Simulation summary

When Asᵢ in zincblende GaP (q = -1) is calculated with HSE06 (remark: from a small supercell, whose images affect the defect strongly), the distance between As and its 3rd closest Ga neighbor is 2.84 Å, the spring constant for stretching between arsenic and the 3rd closest gallium atom is 1.7 eV/Å², the As–P distance to the 2nd nearest P atom is 2.96 Å and the k_stretch(As–P) for the 2nd closest P atom to As is 1.8 eV/Å².